| formula | symmetry | method | result |
|---|---|---|---|
| TlCuAlF6 | C2, No. 5 | r²SCAN+U | mean Bader effective charge Q_B of Tl 0.93 e; mean Bader effective charge Q_B of Cu 1.45 e; mean Bader effective charge Q_B of Al 2.63 e; mean Bader effective charge Q_B of F -0.84 e |
| Ca2NiAu3Al4 | P-4m2, No. 115 | r²SCAN | mean Bader effective charge Q_B of Ca 1.43 e; mean Bader effective charge Q_B of Ni -1.15 e; mean Bader effective charge Q_B of Au -2.69 e; mean Bader effective charge Q_B of Al 1.58 e |
| Cs2Hg3Ge2S8 | P-1, No. 2 | r²SCAN+rVV10 | mean Bader effective charge Q_B of Cs 0.84 e; mean Bader effective charge Q_B of Hg 0.54 e; mean Bader effective charge Q_B of Ge 1.42 e; mean Bader effective charge Q_B of S -0.77 e |
| LaAsO3 | P21/c, No. 14 | r²SCAN | mean Bader effective charge Q_B of La 2.22 e; mean Bader effective charge Q_B of As 1.72 e; mean Bader effective charge Q_B of O -1.31 e |
| Sc2Ti3Co2 | C2/m | r²SCAN | mean Bader effective charge Q_B of Sc 1.26 e; mean Bader effective charge Q_B of Ti 0.64 e; mean Bader effective charge Q_B of Co -2.21 e |
| CuNb2Te4 | P3m1, No. 156 | r²SCAN+rVV10 | mean Bader effective charge Q_B of Cu 0.19 e; mean Bader effective charge Q_B of Nb 1.15 e; mean Bader effective charge Q_B of Te -0.62 e |
| NaYB12 | Fm-3m, No. 225 | r²SCAN | mean Bader effective charge Q_B of Na 0.89 e; mean Bader effective charge Q_B of Y 2.12 e; mean Bader effective charge Q_B of B -0.25 e |
| C13H11BrO2S | P-1, No. 2 | r²SCAN+rVV10 | mean Bader effective charge Q_B of C 0.03 e; mean Bader effective charge Q_B of H 0.08 e; mean Bader effective charge Q_B of O -1.25 e; mean Bader effective charge Q_B of S 1.37 e; mean Bader effective charge Q_B of Br -0.08 e |